Computed values

PET-OMat-S (machine-learned potential) gives Zn substituting for Al (4-fold site) in PdAl4Si in R-3m (1 in 16) a ΔE_sub of 0.17 eV. r2SCAN+D3(BJ) gives Al_Sn in SnNbS2Se2 in P-3m1, no. 164 (substituted fraction x = 1/4) a ΔE_sub of -1.50 eV.